Simulation summary

compound; system; method; remark; electron barrier (interface that the polarization points away from) [eV]; electron barrier (interface that the polarization points toward) [eV]; hole barrier (interface that the polarization points away from) [eV]; hole barrier (interface that the polarization points toward) [eV]
a shorted capacitor of polar (Pca21) Hf0.5Zr0.5O2 (001) between W(110) electrodes; 8 cation planes thick, ordered alloy, bcc W strained to fit the film, abrupt single-domain model, polarization counted from cubic fluorite, with 1/6 O removed for each outermost cation at its top interface, polarized away from the top interface; PBEsol with a finer k-mesh on r2SCAN+rVV10 geometries; the same calculation in HSE06 missed its lab check; 1.34; 1.63; 2.71; 2.42
Co/o-Hf0.5Zr0.5O2/Co stack in short circuit ((111)-oriented Pca2_1 film, (0001)-oriented metal); 6 cation planes thick, ordered alloy, hcp Co strained to fit the film, abrupt single-domain model, polarization counted from cubic fluorite; RPBE on r2SCAN+rVV10 geometries; the same calculation in HSE06 missed its lab check; 1.45; 1.44; 2.69; 2.70
capacitor stack at 0 V (film: wurtzite Al0.75Sc0.25N (0001), both electrodes: Zr-terminated ZrB2 (0001)); 8 cation planes thick, ordered alloy with zigzag chains of the rarer cation, AlB2-type ZrB2 strained to fit the film, abrupt single-domain model; HSE06 band edges on the r2SCAN+rVV10 line-up; "this method missed its lab check; carriers spilled into the film in r2SCAN+rVV10, so barriers and fields reflect a pinned band edge, not the interface"; 0.33; 2.32; 4.87; 2.88
Pca21 ZrO2(001) capacitor with VO2-terminated SrVO3(001) electrodes under short-circuit boundary conditions; 8 cation planes thick, cubic perovskite SrVO3 strained to fit the film, abrupt single-domain model, polarization counted from cubic fluorite; r2SCAN+rVV10; "the same calculation in HSE06 missed its lab check; the electrode is strained by up to 6.3%; an electrode reconstructed; sensitive to spin"; 1.34; 2.42; 3.08; 2.01